Simulation summary

Cs2SSe2Sn2 [C2/m, monoclinic] by r2SCAN+rVV10 → shortest Sn–S bond length 2.55 angstrom, shortest Sn–Se bond length 2.73 angstrom, shortest Cs–S bond length 3.55 angstrom
CsLi2(SH)3 [P21/m] by DFT (r2SCAN) → cell volume per atom 20 Å^3/atom
KPd2Sb2 [C2/m] by r2SCAN+rVV10 → L* (CIELAB colour) 77, a* coordinate in CIELAB color space -4, CIE b* 8, CIELAB chroma 9
Cu3NaTe4Ti [P-43m, cubic] by r2SCAN + spin-orbit coupling → valence-band spin-orbit splitting ΔSO 0.21 eV, spin splitting ΔEVB 0.00 meV, conduction-band spin splitting 0.00 meV
Nb2NiRuSn2 [I-42d], 99Ru Mössbauer spectrum by DFT (r2SCAN) → isomer shift (IS) at the Ru site relative to Ru metal -0.02 mm/s, eQV_zz(Ru) 0.11 mm/s, zz component of the Ru electric-field-gradient tensor in its principal axis system 1.46 ×10²¹ V/m², Ru-site field-gradient asymmetry parameter 0.00
CrCuF6K [P2_1/c, monoclinic] by r2SCAN+U → K/μ 2.02, compressional wave velocity 4.65 km s⁻¹, transverse wave speed cT 2.54 km s⁻¹, mean sound speed 2.83 km s⁻¹, Debye temperature θD 354 K, κ_min 0.96 W/m·K
EuHf4O12Sr3 [Pm, monoclinic] by DFT (r2SCAN) → magnetic moment on the europium atom 6.73 μ_B
Al4LaPd2Si [P4/nmm, tetragonal] by DFT (r2SCAN) → cell volume per atom 19 Å^3/atom